DFT results

Formula, Space group, System, Functional, Remark, Result
As2Rb2Si, Ibam, mobile holes (h⁺), r2SCAN + SOC, -, thermopower at 300 K for a doping level of 1e+18 cm⁻³ 511 μV/K; thermopower at 300 K for a doping level of 1e+19 cm⁻³ 315 μV/K; thermopower at 300 K for a doping level of 1e+20 cm⁻³ 143 μV/K; thermopower at 300 K for a doping level of 1e+21 cm⁻³ 51 μV/K
ZrS2, R-3m, holes, HSE06 + SOC, -, thermopower at 300 K for a doping level of 1e+18 cm⁻³ 585 μV/K; thermopower at 300 K for a doping level of 1e+19 cm⁻³ 386 μV/K; thermopower at 300 K for a doping level of 1e+20 cm⁻³ 188 μV/K; thermopower at 300 K for a doping level of 1e+21 cm⁻³ 51 μV/K
CsNa2Cl3·2H2O, C2/c, negative charge carriers (e⁻), r2SCAN + SOC, -, thermopower at 300 K for a doping level of 1e+18 cm⁻³ -385 μV/K; thermopower at 300 K for a doping level of 1e+19 cm⁻³ -196 μV/K; thermopower at 300 K for a doping level of 1e+20 cm⁻³ -60 μV/K
O4SbSc, Cmmm, mobile holes (h⁺), HSE06 + SOC, -, thermopower at 300 K for a doping level of 1e+18 cm⁻³ 561 μV/K; thermopower at 300 K for a doping level of 1e+19 cm⁻³ 364 μV/K; thermopower at 300 K for a doping level of 1e+20 cm⁻³ 177 μV/K; thermopower at 300 K for a doping level of 1e+21 cm⁻³ 53 μV/K
sodium phosphite, P21/c, negative charge carriers (e⁻), HSE06 + SOC, -, thermopower at 300 K for a doping level of 1e+18 cm⁻³ -594 μV/K; thermopower at 300 K for a doping level of 1e+19 cm⁻³ -396 μV/K; thermopower at 300 K for a doping level of 1e+20 cm⁻³ -203 μV/K; thermopower at 300 K for a doping level of 1e+21 cm⁻³ -52 μV/K
AlGa2Sb3, I-4m2, negative charge carriers (e⁻), HSE06 + SOC, -, thermopower at 300 K for a doping level of 1e+18 cm⁻³ -392 μV/K; thermopower at 300 K for a doping level of 1e+19 cm⁻³ -251 μV/K; thermopower at 300 K for a doping level of 1e+20 cm⁻³ -102 μV/K; thermopower at 300 K for a doping level of 1e+21 cm⁻³ -31 μV/K
La3Ga5HfO14, P321, electrons, r2SCAN + SOC, -, thermopower at 300 K for a doping level of 1e+18 cm⁻³ -388 μV/K; thermopower at 300 K for a doping level of 1e+19 cm⁻³ -198 μV/K; thermopower at 300 K for a doping level of 1e+20 cm⁻³ -61 μV/K
LaO6TaTi, C2, negative charge carriers (e⁻), HSE06 + SOC, "The electrons are so heavy that they may hop rather than move in bands, which the calculation assumes", thermopower at 300 K for a doping level of 1e+18 cm⁻³ -725 μV/K; thermopower at 300 K for a doping level of 1e+19 cm⁻³ -527 μV/K; thermopower at 300 K for a doping level of 1e+20 cm⁻³ -330 μV/K; thermopower at 300 K for a doping level of 1e+21 cm⁻³ -142 μV/K
AgScMo2O8, P-3m1, holes, HSE06 + SOC, "The holes are so heavy that they may hop rather than move in bands, which the calculation assumes", thermopower at 300 K for a doping level of 1e+18 cm⁻³ 806 μV/K; thermopower at 300 K for a doping level of 1e+19 cm⁻³ 608 μV/K; thermopower at 300 K for a doping level of 1e+20 cm⁻³ 409 μV/K; thermopower at 300 K for a doping level of 1e+21 cm⁻³ 212 μV/K
hexagonal GaO3Y, P63cm, mobile holes (h⁺), r2SCAN + SOC, -, thermopower at 300 K for a doping level of 1e+18 cm⁻³ 795 μV/K; thermopower at 300 K for a doping level of 1e+19 cm⁻³ 596 μV/K; thermopower at 300 K for a doping level of 1e+20 cm⁻³ 399 μV/K; thermopower at 300 K for a doping level of 1e+21 cm⁻³ 206 μV/K
CdI2-type magnesium iodide, P-3m1, mobile holes (h⁺), r2SCAN + SOC, -, thermopower at 300 K for a doping level of 1e+18 cm⁻³ 561 μV/K; thermopower at 300 K for a doping level of 1e+19 cm⁻³ 366 μV/K; thermopower at 300 K for a doping level of 1e+20 cm⁻³ 190 μV/K; thermopower at 300 K for a doping level of 1e+21 cm⁻³ 64 μV/K
SnSe2, R-3m, electrons, HSE06 + SOC, -, thermopower at 300 K for a doping level of 1e+18 cm⁻³ -458 μV/K; thermopower at 300 K for a doping level of 1e+19 cm⁻³ -264 μV/K; thermopower at 300 K for a doping level of 1e+20 cm⁻³ -99 μV/K; thermopower at 300 K for a doping level of 1e+21 cm⁻³ -24 μV/K
zirconium tetrachloride, P2/c, negative charge carriers (e⁻), r2SCAN + SOC, -, thermopower at 300 K for a doping level of 1e+18 cm⁻³ -734 μV/K; thermopower at 300 K for a doping level of 1e+19 cm⁻³ -535 μV/K; thermopower at 300 K for a doping level of 1e+20 cm⁻³ -339 μV/K; thermopower at 300 K for a doping level of 1e+21 cm⁻³ -154 μV/K
Ca2LaSbO6, P21/c, electrons, r2SCAN + SOC, -, thermopower at 300 K for a doping level of 1e+18 cm⁻³ -480 μV/K; thermopower at 300 K for a doping level of 1e+19 cm⁻³ -286 μV/K; thermopower at 300 K for a doping level of 1e+20 cm⁻³ -117 μV/K; thermopower at 300 K for a doping level of 1e+21 cm⁻³ -70 μV/K
rocksalt silver bromide, Fm-3m, negative charge carriers (e⁻), r2SCAN + SOC, -, thermopower at 300 K for a doping level of 1e+18 cm⁻³ -299 μV/K; thermopower at 300 K for a doping level of 1e+19 cm⁻³ -124 μV/K; thermopower at 300 K for a doping level of 1e+20 cm⁻³ -32 μV/K
beta-thulium disilicate, -, mobile holes (h⁺), r2SCAN + SOC, -, thermopower at 300 K for a doping level of 1e+18 cm⁻³ 688 μV/K; thermopower at 300 K for a doping level of 1e+19 cm⁻³ 490 μV/K; thermopower at 300 K for a doping level of 1e+20 cm⁻³ 296 μV/K; thermopower at 300 K for a doping level of 1e+21 cm⁻³ 134 μV/K